Simulation summary

Task: estimate the DFT-r2SCAN result for a (010) slab of Ni$_3$La$_2$Ge$_5$ (space group Ibam, no. 72) (no spin).
Answer: work function 4.0 eV